DFT results

Task: estimate the rev-vdW-DF2 result for the band of the Si-O stretch of OH bonded to Ru and Si (one mode per cell) at the reacting site before the step O-H* + O-Ru(EtCp)* → (O)2Ru* + EtCpH (earlier: Ru(EtCp)(dmpd) binds at O-H and loses dmpd as Hdmpd; dmpd = 2,4-dimethylpentadienyl) on amorphous SiO2 with 4.1 OH per nm² (1.5 nm² cell) (remark: such values missed their lab check in r2SCAN+rVV10; one small patch, and a learned potential made the glass).
Answer: ν̃_harm 843 cm^-1